Within rev-vdW-DF2//r2SCAN+rVV10, the reaction RuCp2 → C10H9Ru* + H* (by C-H scission, with the H going to the surface's N; RuCp2 = bis(cyclopentadienyl)ruthenium) at a full inhibitor layer of pyridine (bound by pyridine → C5H4N* + ½ H2; 4.5 per nm²), less one molecule per cell, on bare TiN(100) slab (A = 1.78 nm² per cell) (remark: not checked against measurements; other bonds change too; the inhibitors move aside, over an unknown barrier) is found to have a reaction energy with the products still adsorbed, referenced to the separated reactants of 1.60 eV.

Within optB88-vdW//r2SCAN+rVV10, the reaction Mo(NMe2)4 → C8H23MoN4* + H* (by C-H scission; Mo(NMe2)4 = tetrakis(dimethylamido)molybdenum) at a full inhibitor layer of acetylacetone (enol) (bound by Hacac → C5H7O2* + ½ H2; 3.3 per nm²) on bare Mo(110) surface (A = 1.54 nm² per cell) (remark: not checked against measurements; a product has no bond to the surface, and might desorb) is found to have a reaction energy with the products still adsorbed, referenced to the separated reactants of 0.09 eV.